Simulation summary

Bi₆Sc₅IrTe₆O₃₆ (#150) | r2SCAN meta-GGA | magnetic moment per atom: 0.00 μB per atom
Ag₂GaAlO₄ (#164) | r2SCAN meta-GGA | magnetic moment per atom: 0.00 μB per atom
NaZr₂PS₂ (#164) | r2SCAN meta-GGA | magnetic moment per atom: 0.00 μB per atom
Hf₃S₄ (#176) | r2SCAN meta-GGA | magnetic moment per atom: 0.00 μB per atom